DFT results

## interstitial H near the a-HfO$_2$/a-In$_2$O$_3$ interface, site in a-HfO$_2$ at 3.4 Å from interface no. 1, bound to 1 O in the +1 state and to 2 Hf in the -1 state
TASK results
remark: one site in one model; shallow levels aren't counted; its depth differs with its charge
stable charge across the gap of amorphous In2O3: 1 e

## MoCl$_5$ on Ge(100)-(2×1) where every dimer carries one OH on one atom and one H on the other, the OH always on the same side of the row, coverage 0.78 × 10¹⁴ cm⁻², molecular state
r²SCAN+rVV10 results
remark: a bond of the surface opens
deformation energy of the surface: 2.66 eV
deformation energy of the adsorbate: 1.60 eV
interaction energy of the deformed adsorbate and surface: -6.23 eV
nonlocal dispersion term of the adsorption energy: -0.52 eV
zero-point energy change on adsorption: 0.02 eV
highest harmonic wavenumber of the adsorbate: 426 cm-1

## a-HfSiO$_4$, reaction Si-O + CH3OH → Si-OCH3 + H-O of one molecule with one Si-O bond, one scissile bond (1.62 Å, chosen for a low TS), attacked Si center bound to 4 O, leaving-group O to 1 Si and 2 Hf at 93° and 171° to the scissile bond
PBE0-D3(BJ) on r²SCAN+rVV10 geometries results
remark: barely checked against measurements; a learned potential made the glass; other bonds change too; probably about 0.2 eV too low, to judge by coupled cluster on molecules; the search is unsure in glasses with a metal; the highest of 2 saddles; includes the molecule's move from another atom, where it may react more easily; the attacked bond doesn't fully break; a higher saddle may lie on the way
activation barrier (from the molecule's lowest state beside the bond): 1.33 eV

## amorphous In-Ga mixed oxide with a molar In-to-Ga ratio of 2:1, O atom (neighbours Ga at 1.89 Å (which has 4 O), Ga at 1.89 Å (4 O), In at 2.27 Å (5 O), In at 2.47 Å (6 O)), undefected host, quenched structure no. 1, broadening width 1 eV, energies corrected to reproduce the experimental peak in ZnO
r²SCAN with half a core hole results
remark: not checked against measurements; a learned potential made the glass
peak cross-section of the O K-edge absorption (1st of 3 peaks): 1.27 Mb
peak cross-section of the O K-edge absorption (2nd of 3 peaks): 1.30 Mb
peak cross-section of the O K-edge absorption (3rd of 3 peaks): 0.36 Mb